- CaHf<sub>5</sub>Al<sub>2</sub>N<sub>2</sub> (P-1), far pair: HSE06 (remark: doubtful: it includes the strain energy of another functional's geometry) interaction energy of the pair (negative for attraction) 0.134 eV
- Ca9Mg9Pd16Au2Si18 (Cm), close pair: PBEsol (remark: doubtful) interaction energy of the pair (negative for attraction) 0.005 eV